First-principles data

Compound & System & Theory & Remark & QCC C_Q for In-115 [MHz] & Electric-field-gradient (EFG) asymmetry η \\
\hline
a-InGaZnO₄ cooled at a rate of 3 × 10¹² K/s & In atom (with a share of the trapped electrons; neighbours O at 2.09, 2.22, 2.32 and 2.33 Å; nearest metal Zn at 2.49 Å; 3.37 Å from the defect) at interstitial H (charge -1; as a hydroxyl; nearest metals Ga at 2.3 Å, Zn at 2.5 Å, Zn at 2.6 Å, In at 3.0 Å and Zn at 3.1 Å) & HSE06 on r2SCAN geometries & such values missed their lab check, which had only other elements; a learned potential made the glass; it may ionize in a larger cell; metals trap two of the electrons, and in HSE06 such forms are almost never as stable as charge +1 & -526 & 0.47 \\